Simulation summary

amorphous In-Ga-Zn oxide (In:Ga:Zn = 1:1:4), O atom (bonded to 4 Zn; to 1 In and 3 Zn without the defect; 2.78 Å from the defect) at interstitial H (charge -1; as a hydroxyl; nearest metals Zn at 2.2 Å, Zn at 2.7 Å, In at 2.7 Å, Zn at 2.7 Å and Zn at 2.8 Å) by LAK on r2SCAN geometries (remark: such values missed their lab check; a learned potential made the glass; it may ionize in a larger cell; metals trap two of the electrons, and in HSE06 such forms are almost never as stable as charge +1) => ¹⁷O quadrupolar coupling constant C_Q -2.15 MHz
low-density non-crystalline InGaZnO₄ (mass density 5.53 g/cm³), O atom (bonded to 2 Ga and 1 Zn; 1.83 Å from the defect) at interstitial H (charge -1; as a hydroxyl; nearest metals Ga at 2.4 Å, Zn at 2.5 Å, Zn at 2.5 Å, Zn at 2.9 Å and Ga at 3.1 Å) by LAK on r2SCAN geometries (remark: such values missed their lab check; a learned potential made the glass; it may ionize in a larger cell; metals trap two of the electrons, and in HSE06 such forms are almost never as stable as charge +1; includes a lasting rearrangement of the glass) => ¹⁷O quadrupolar coupling constant C_Q 3.01 MHz
amorphous In-Ga mixed oxide with a molar In-to-Ga ratio of 1:2, O atom (bonded to 3 Ga at 1.87 to 1.94 Å), melt-quench model no. 2, without defects by HSE06 on r2SCAN geometries (remark: such values missed their lab check; a learned potential made the glass) => ¹⁷O quadrupolar coupling constant C_Q 5.07 MHz
amorphous In-Ga-Zn oxide (In:Ga:Zn = 3:2:1), O atom (bonded to 3 In and 1 Ga; 3.17 Å from the defect) at interstitial H (charge +1; as a hydroxyl; nearest metals Ga at 2.4 Å, Ga at 2.7 Å, In at 2.8 Å, Ga at 3.1 Å and Ga at 3.4 Å) by r2SCAN meta-GGA (remark: such values missed their lab check; a learned potential made the glass) => ¹⁷O quadrupolar coupling constant C_Q 2.52 MHz, quadrupole asymmetry parameter η 0.68